DFT results

## NScZr4 (space group C2/c, #15)
r2SCAN results
volume: 20 Å^3/atom

## thortveitite-type Ge2O7Sc2
r2SCAN results
mass per unit volume: 4.20 g/cm3
E_compound − E_competing phases: 11 meV per atom
cohesive energy E_c: 6.01 eV atom⁻¹

## Mg2N8Ta2W3 (space group Cmcm, #63)
r2SCAN results
ΔH_f: -1.1 eV atom⁻¹

## La5Cu3Ga2Si3BrF (space group R3m)
r2SCAN+rVV10 results
magnetic moment per atom: 0.0 Bohr magnetons per atom

## Al2InN3 (space group Cmc21, #36)
DD-RSH-CAM with spin-orbit coupling results
theoretical DD-RSH-CAM direct–fundamental gap difference E_g,dir − E_g: 0.00 eV

## KAl2PSe2 (space group P-4m2)
HSE06 results
theoretical band gap E_g: 2.5 eV

## Mn3Pd6Pb (space group P4/mmm)
r2SCAN results
volume: 16 Å^3/atom

## half-Heusler AuSnY(1 1 1) surface
r2SCAN results
remark: may be polar
surface energy per unit area: 1.3 J m-2

## Be5Cu3Fe2O5(0001) surface (space group P3m1, #156)
r2SCAN results
remark: perhaps lowered by a distortion
surface energy per unit area: 1.7 J m-2

## Lu3O7Ta (space group P1, #1)
r2SCAN results
K_0: 176 GPa

## Cd2HfO4 (space group Pbam, #55)
HSE06 results
theoretical E_g^dir: 2.93 eV
bandgap calculated with spin–orbit coupling (SOC): 2.93 eV
mass per unit volume: 8.50 g/cm3
E_compound − E_competing phases: 33 meV per atom

## Ga16Sb24Sn3Zn5 (space group P2, #3)
r2SCAN results
K_0: 51 GPa

## MgPdSr(1 1 2) surface (space group Pnma, #62)
r2SCAN results
surface energy per unit area: 0.7 J m-2

## As2La4NaTe3 (space group R-3m, #166)
r2SCAN results
magnetic moment per atom: 0.0 Bohr magnetons per atom

## CoMnN2 (space group I-42d), (112) surface, slab: large
r2SCAN results
DFT-r2SCAN adsorption energy of atomic hydrogen: 0.01 eV
DFT-r2SCAN adsorption energy of atomic sulfur: -1.63 eV
E_ads(H) − E_ads(S) (r2SCAN): 1.65 eV

## Cs2GeSe3 (space group C2/m, #12)
HSE06 results
theoretical E_g^dir: 2.78 eV
bandgap calculated with spin–orbit coupling (SOC): 2.68 eV
mass per unit volume: 4.00 g/cm3
E_compound − E_competing phases: -30 meV per atom
experiment: Cs2GeSe3 (monoclinic): density 4.232 g/cm³ (single crystal, calculated from X-ray cell)

## Al2SrTe4 (space group I422, #97)
HSE06 results
theoretical band gap E_g: 2.1 eV

## cubic O3SrV
r2SCAN results
K_0: 198 GPa

## NaHf2N3 (space group P-3m1)
PBEsol results
modulus of rigidity: 92 GPa
elastic modulus (E): 227 GPa

## Y2HfS5 (space group Pnma)
r2SCAN+rVV10 results
theoretical band gap E_g: 1.5 eV

## Re2Ta3(0 0 1) surface (space group I4/mmm, #139)
PBEsol results
workfunction: 4.3 eV

## Co3GeW2(20-21) surface (space group P63/mmc, #194), without spin polarization
PBEsol results
surface energy per unit area: 3.0 J m-2

## F4V (space group Pmna, #53)
r2SCAN+U+rVV10 results
interlayer slip barrier per unit area: 3.06 meV Å⁻²

## L12 Cu3Pt
r2SCAN results
K_0: 190 GPa